According to r2SCAN+rVV10, AuK$_{5}$O$_{2}$Pd [P4/mmm] has a conduction-band effective mass of 0.65 m_0.